First-principles data

HSE06 hybrid DFT gives the (100) surface of AgGa2AsSe2 (space group I-4m2) (4.0 Å film) a calculated band gap of 0.95 eV. DD-r2SCANH predicts that MgBePo<sub>2</sub> (space group P-4m2) has a calculated band gap of 2.12 eV. OFR2 gives a slab model of the (100) surface of Pd<sub>8</sub>Au<sub>3</sub> (thickness ≈ 8 Å, indexed as {510} in the underlying cubic cell) a calculated band gap of 0.00 eV. HSE12s predicts that LaPdGe2Si (space group I4mm) has a calculated band gap of 0.00 eV.